Computed values

zinc-blende ZnS (F-43m), Ge in an interstitial position (Ge_i), minimum-energy geometry along the jump path
functional: GGA-PBEsol
remark: a rival form or path lies close; not checked against measurements
lowest principal value of the force dipole tensor at defect charge q = 0 (positive when it dilates the crystal): 12.8 eV
second-largest principal component of the elastic dipole tensor for charge state 0 (positive if the defect expands the lattice): 12.8 eV
largest principal value of the elastic dipole tensor in charge state 0 (positive for lattice expansion): 18.5 eV

non-crystalline In–Ga–Zn oxide with [In]:[Ga]:[Zn] = 2:3:1, In atom (neighbours O at 2.06, 2.14, 2.16, 2.18, 2.29 and 2.42 Å; nearest metal Ga at 3.08 Å; 3.84 Å from the defect) at an O vacancy holding one H (charge 0; as H on metal; the missing O was bonded to 2 In, 1 Ga and 1 Zn; nearest metals In at 2.0 Å, Zn at 2.2 Å, Ga at 2.4 Å, In at 2.9 Å and Ga at 3.5 Å)
functional: HSE06 on r2SCAN geometries
remark: not checked against measurements; a learned potential made the glass; it may ionize in a larger cell; this method's Ga and In couplings were 30 to 70% too small in two measured radicals; the isotropic part lacks core polarization; this form is never the stable one in HSE06
isotropic hyperfine parameter a for In-115: 41.9 MHz
¹¹⁵In hyperfine coupling tensor principal component (smallest in magnitude): 38.1 MHz
¹¹⁵In hyperfine interaction along the principal axis of second-strongest coupling: 38.5 MHz
largest-magnitude eigenvalue of the In-115 hyperfine matrix: 48.9 MHz

gas-phase dissociative ionization e⁻ + MnEt(CO)4 → Mn(CO)4 + C2H5⁺ + 2 e⁻
functional: ωB97M-V//ωB97X-D3(BJ)
remark: not checked against measurements; a ground state's spin is unsure
thermodynamic threshold energy at 0 K: 10.67 eV

amorphous oxide of Ga and Zn in the atomic ratio 1:2, Ga atom (bonded to 4 O; 3.43 Å from the defect) at interstitial H (charge -1; as H on metal; nearest metals Zn at 1.6 Å, Ga at 2.9 Å, Zn at 3.0 Å, Zn at 3.2 Å and Ga at 3.4 Å)
functional: HSE06 on r2SCAN geometries
remark: such values missed their lab check; a learned potential made the glass; usually not the lowest form at this charge
⁷¹Ga quadrupole coupling constant (C_Q): 13.4 MHz

Co diffusion along the (21-31) twin boundary in hcp Ru
functional: GGA-PBEsol
remark: the same calculation in r2SCAN missed its lab check
energy penalty for substitutional occupancy by Co relative to its most stable state there: 0.00 eV
relative energy of the substitutional Co–vacancy pair on Ru sites, referenced to the most stable Co state there: 1.66 eV
energy of the Co interstitial/interstitialcy relative to the lowest-energy Co configuration there: 0.87 eV

hydroxylated α-cristobalite SiO2(101) (single silanols, 4.9 OH/nm²), C atom (in C11H24N3Zr; bonded to 3 H and N; one of 6 alike) of reacted ZrCp(NMe2)3 (turned into C11H24N3Zr (with H from the slab, on O)), 0.61 nm⁻² coverage
functional: PBEsol ΔSCF on r2SCAN+rVV10 geometries
remark: not checked against measurements; other products may be lower
C 1s XPS peak shift on the binding-energy scale, referenced to the C site bonded to 3 H and N in the gas-phase ZrCp(NMe2)3 precursor: 0.21 eV

Ni substituting for Al at the Σ3 (112)[1-10] symmetric tilt grain boundary of L1₂ Al3Sc, solute coverage of 0.61 nm⁻²
functional: PBEsol + Landauer transport
remark: the same calculation in r2SCAN missed its lab check on pure metals' clean boundaries; may not be converged
segregation-induced change in GB specific resistance: 0.15 fΩ m²
areal resistance: 1.88 fΩ m²
mean reflection coefficient for electrons: 51.5 %
ballistic Landauer conductance per unit area: 0.2735 ×10¹⁵ S/m²

near-surface diffusion of atomic B into the Cu(110) slab, 1.8 B/nm², most stable site at depth ≤ 2.15 Å → most stable site at 2.15–4.3 Å depth
functional: r2SCAN+rVV10 on rescaled rev-vdW-DF2 geometries
remark: not checked against measurements; a host atom moved far off its site
overall ΔE‡ (no ZPE correction): 1.08 eV

hydroxylated wurtzite ZnO(10-10) (OH_t 3.0 nm⁻², OH_br 3.0 nm⁻², H2O 3.0 nm⁻²), C atom (in C9H21O3Ti; bonded to 3 H and C; one of 6 alike) of the adsorbed product of the step O-H* + Ti(OiPr)4 → O-Ti(OiPr)3* + iPrOH, 0.75 nm⁻² coverage
functional: PBEsol ΔSCF on r2SCAN+rVV10 geometries
remark: not checked against measurements; the product may have lower forms
core-level C 1s binding-energy shift (relative to C bonded to 3 H and C in gaseous Ti(OiPr)4): -0.64 eV

gas-phase reaction of Ti(CH3CH(CH3)O)4 with N2H4 to form Ti(CH3CH(CH3)O)3(NH2NH) and CH3CH(CH3)OH
functional: transition-state theory with Eckart tunneling on r2SCAN-D4//ωB97X-D3(BJ)
remark: the same calculation in ωB97M-V missed its lab check on rates
log10 rate constant (cm3 molecule-1 s-1, 100 °C, high-P limit): -19.1
log10 rate constant (cm3 molecule-1 s-1, 200 °C, high-P limit): -18.3
log10 rate constant (cm3 molecule-1 s-1, 300 °C, high-P limit): -17.7
log10 rate constant (cm3 molecule-1 s-1, 400 °C, high-P limit): -17.3

h-BN, pair made of a B-on-N antisite and an Al-for-B substitution (B_N–Al_B), at the measured lattice, charge +3, spin 1/2, about Cs symmetry, nucleus: B with 3 N at 1.43 to 1.55 Å, 2.47 Å from the atom with the most spin
functional: HSE
remark: in a test radical the isotropic part was over 25% off the all-electron value
isotropic hyperfine parameter a for ¹¹B: 12.9 MHz
dipolar hyperfine coupling T of ¹¹B (A∥ = a_iso + 2T): -1.00 MHz

Zn on Al's site near the interface of amorphous Al2O3 on amorphous InGaZn4O7, 5.1 Å into the amorphous Al2O3 from interface 2, at a site bonded to 5 O
functional: HSE
remark: one site in one model; a metastable level; includes a wider rearrangement of the stack; involves a charge at which the stack's own anions bond to each other; not converged with the cell's size; this method missed its lab check; includes rebonding
mass-weighted distortion ΔQ (+1/0): 11.4 amu^½ Å

rearranged form of bare C54-TiSi2(001), after adsorbing 30.6 F per nm², reaction HF(g) → F(surface) + 1/2 H2(g), 1.57 nm² cell
functional: r2SCAN+rVV10
remark: not checked against measurements; a rebuilt layer, which a real surface needn't reach
ΔEr averaged over coverage from 0 to this value: -1.44 eV

SiH3 adsorbed on Si-terminated PtSi(011) (axes b < a < c) precovered with 15.8 Si per nm², 1.58 nm² surface supercell
functional: RPBE//rev-vdW-DF2
remark: the same calculation in rev-vdW-DF2 missed its lab check on clean surfaces; the surface itself rearranges; the layer rearranges into a lower form than its reference; the search may have missed a lower arrangement of the layer
formation energy referenced to gas-phase SiH4 and H2: -0.48 eV
ΔE_ads relative to the clean surface (positive = weaker adsorption): 0.11 eV

ZrSiO4 (I41/amd), Al on Si's site next to Y on Zr's site, charge -1, spin 1/2, about Cs symmetry, nucleus: O with 1 Al at 1.80 Å, 1 Zr at 2.28 Å and 1 Y at 2.30 Å, with the most spin
functional: HSE
site-projected net spin of p character (PAW sphere): 0.683 electrons

amorphous oxide of In and Ga in the atomic ratio 1:5, Ga atom (bonded to 5 O; 3.14 Å from the defect) at interstitial H (charge +1; as a hydroxyl; nearest metals Ga at 2.4 Å, Ga at 2.6 Å, Ga at 2.7 Å, In at 2.8 Å and In at 2.9 Å)
functional: r²SCAN
remark: not checked against measurements; a learned potential made the glass; without the cell's charged background, about 0.2 eV higher per unit of positive charge; with the core hole its sign may differ
Ga 1s binding energy shift in the initial-state approximation, relative to the Ga mean in the pristine film: 0.21 eV
initial-state contribution to the Ga 1s binding energy shift, referenced to the same atom with no defect present: 0.00 eV